Calculations on the ligand transfer F* + Al(C2H5)3 → C2H5* + AlF(C2H5)2, which hands C2H5 to a top Al atom (originally bonded to 3 O and 3 F) on F-terminated α-Al₂O₃(0001) (15.3 F/nm²) (1.37 nm² cell) with r2SCAN+rVV10 yield a Bader charge of the reacting F atom at the transition state of -0.95 e and a Bader charge of the reacting C atom at the transition state of -0.89 e.

With PBEsol, we obtain for the band of the Zr-O stretch of OH bonded to Hf and Zr (one mode per cell) at the reacting site after the step O-HfCl3* + H2O → O-HfCl2(OH)* + HCl (earlier: HfCl4 binds at O-H and loses Cl as HCl) on hydroxylated monoclinic ZrO2(-111), with 4.5 bridging OH per nm² (1.3 nm² cell) (remark: not checked against measurements; the product may have lower forms; less sure, as it couples to atoms that were held; rough, from few k-points) an infrared intensity (per cell, summed over both in-plane directions) of 22 km/mol.

With HSE06 ΔSCF, we obtain for an O atom (bonded to 4 Zr at 2.08 to 2.40 Å; 2.6 Å from the defect's centre; 6.0 Å into the amorphous ZrO2 from the interface) at an O vacancy (charge +2; 5.7 Å into the amorphous ZrO2 from the interface) in a stack of a-ZrO₂-coated a-Al₂O₃ (remark: atoms' shifts narrowly missed their lab check; one small model of the interface; includes a wider rearrangement of the stack) a core-level O 1s binding-energy shift (relative to the same atom without the defect) of -0.15 eV.

With PBEsol, we obtain for Ru segregant at the O-terminated Cu(111)/α-Al₂O₃(0001) coincidence interface (one solute atom per 0.72 nm², matched at 13:4 surface cells, rotated by 13.9°, Al2O3 strained by -4.2% and -4.2%) (remark: not checked against measurements; an idealized interface, with no sites tried inside the Al2O3) a segregation energy from a substitutional site in bulk Cu (negative if bound) (most stable site) of -0.81 eV.